Q: What does ωB97X-D3(BJ) give for gaseous Mn(EtCp)2⁻ (singlet, anion of: bis(ethylcyclopentadienyl)manganese)?
A: The Hirshfeld partial charge on manganese is 0.00 e and the Hirshfeld charge on each ethylcyclopentadienyl ligand is -0.50 e.

Task: estimate the ωB97X-D3(BJ) result for gaseous MnMe(CO)4 (name: tetracarbonyl(methyl)manganese).
Answer: Hirshfeld partial charge on manganese 0.07 e, Hirshfeld charge on the CH₃ ligand -0.15 e, lowest carbonyl ligand Hirshfeld charge q(CO) -0.02 e and highest sum of the C and O Hirshfeld charges within one carbonyl ligand 0.05 e

Task: estimate the ωB97X-D3(BJ) result for gaseous Mn(MeCp)(CO)⁺ (sextet, cation of: carbonyl(methylcyclopentadienyl)manganese).
Answer: Hirshfeld partial charge on manganese 0.52 e, Hirshfeld (stockholder) charge of the MeCp moiety 0.21 e, sum of Hirshfeld atomic charges over the CO ligand 0.28 e, net Hirshfeld spin population at the Mn site 4.53, Hirshfeld spin population of the methylcyclopentadienyl group 0.34 and integrated spin density on the CO ligand (Hirshfeld partitioning) 0.13

Task: estimate the ωB97X-D3(BJ) result for gaseous MnH2 (name: manganese dihydride).
Answer: Hirshfeld partial charge on manganese 0.42 e, partial charge per H atom (Hirshfeld) -0.21 e, net Hirshfeld spin population at the Mn site 4.99 and Hirshfeld spin density on each hydrogen atom 0.01

Q: What does ωB97X-D3(BJ) give for gaseous MnI (name: manganese monoiodide)?
A: The Hirshfeld partial charge on manganese is 0.30 e, the Hirshfeld partial charge on iodine is -0.30 e, the net Hirshfeld spin population at the Mn site is 5.79 and the net Hirshfeld spin population at the I site is 0.21.

Task: estimate the ωB97X-D3(BJ) result for gaseous MnCp(NH2)⁻ (quintet, anion of: amido(cyclopentadienyl)manganese).
Answer: Hirshfeld partial charge on manganese -0.01 e, Hirshfeld fragment charge of Cp -0.58 e, Hirshfeld charge of the amido ligand -0.42 e, net Hirshfeld spin population at the Mn site 3.95, Hirshfeld spin population on the Cp ligand 0.04 and Hirshfeld spin population ρ<sub>s</sub>(amido) 0.01

Task: estimate the ωB97X-D3(BJ) result for gaseous MnMe(CO)2 (name: dicarbonyl(methyl)manganese).
Answer: Hirshfeld partial charge on manganese 0.29 e, Hirshfeld charge on the CH₃ ligand -0.28 e, net charge on each carbonyl ligand from Hirshfeld population analysis 0.00 e, net Hirshfeld spin population at the Mn site 4.08, spin population on the CH₃ ligand from Hirshfeld analysis 0.06 and Hirshfeld spin population ρ<sub>s</sub> of each carbonyl -0.07

Q: What does ωB97X-D3(BJ) give for gaseous Mn(EtCp) (name: (ethylcyclopentadienyl)manganese)?
A: The Hirshfeld partial charge on manganese is 0.16 e, the stockholder (Hirshfeld) charge on the ethylcyclopentadienyl ligand is -0.16 e, the net Hirshfeld spin population at the Mn site is 5.70 and the Hirshfeld spin population on the ethylcyclopentadienyl ligand is 0.30.